Computed values

We ran r2SCAN meta-GGA on YMgAg in No. 189 and found that its average Y vibrational frequency ωav is 106 cm-1, its average Mg vibrational frequency ωav is 207 cm-1 and its average Ag vibrational frequency ωav is 92 cm-1. We ran r2SCAN meta-GGA on Na3NbO4 in No. 12 (at a temperature of 300 K) and found that its 50% thermal conductivity accumulation frequency at 100 nm grain size is 71 cm-1 and its 90% thermal conductivity accumulation frequency at 100 nm grain size is 282 cm-1. When Cu2MgGeTe4 in No. 121 is calculated with HSE06 with spin–orbit coupling, the ratio of electrical conductivity to relaxation time at 600 K without doping is 0.0049 ×10¹⁸ per Ω m s and the ratio of electrical conductivity to relaxation time at 900 K without doping is 0.088 ×10¹⁸ per Ω m s. We ran r2SCAN with spin–orbit coupling on BaAu2SnS4 in No. 23 (remark: The undoped crystal's own electrons and holes change the coefficient by 10 μV/K or more up to 10¹⁸ per cm³ at 900 K, and the second set's often at heavier doping and lower temperature too. Those values hang on the gap, and on giving electrons and holes the same relaxation time. r2SCAN usually makes a gap too narrow. HSE06 gives these bands a gap of 1.46 eV) and found that its ratio of electrical conductivity to relaxation time at 600 K without doping is 0.00022 ×10¹⁸ per Ω m s and its ratio of electrical conductivity to relaxation time at 900 K without doping is 0.0093 ×10¹⁸ per Ω m s.